DFT (LDA) run on Ti2CoNiSi2 in Pmc2_1 (remark: doubtful: it includes the strain energy of another functional's geometry) finished: mixing enthalpy with respect to Pnma TiCoSi and Pnma TiNiSi = 7.791 meV/atom